{"compound": "Cd3Se2Te", "space_group": "Pmm2", "method": "HSE06", "theoretical band gap [eV]": 1.3}
{"compound": "Sc2GeSe", "space_group": "R-3m", "method": "HSE06", "theoretical band gap [eV]": 0.0}
{"compound": "ordered Y3HgAl0.5In1.5", "space_group": "I4mm", "method": "HSE06", "theoretical band gap [eV]": 0.0}
{"compound": "Cu3In3SiSe8", "space_group": "P-4", "method": "RS-DDH", "theoretical band gap [eV]": 1.3}
{"compound": "Li2CdSiS3Te", "space_group": "Cm", "method": "DD-RSH-CAM+SOC", "theoretical band gap [eV]": 3.1}
{"compound": "Si7C", "space_group": "Amm2", "method": "optB86b-vdW", "theoretical band gap [eV]": 0.0}
{"compound": "Ta2Mo5", "space_group": "I4/mmm", "method": "LAK", "theoretical band gap [eV]": 0.0}
{"compound": "ordered In0.25Ga0.25Al0.5P", "space_group": "Cm", "system": "-3% biaxial strain in the (001) plane", "method": "PBE0", "theoretical band gap [eV]": 2.6}